PtCuAl in P-3m1, (11-20) surface, 6.4 Å film by DFT (r2SCAN) (remark: doubtful) -> near-Fermi-level density of states (DOS, window half-width ≈ 0.2 eV) 0.411 states/eV per atom
Rh5Zn, (101)-oriented film, approx. thickness: 10 Å, orientation: {331} (parent cubic basis), substitution: Co for outermost Rh by DFT (PBEsol) -> near-Fermi-level density of states (DOS, window half-width ≈ 0.2 eV) 1.366 states/eV per atom, spin polarization ratio near the Fermi energy -11.88 %, max. atomic spin moment ms 1.959 Bohr magnetons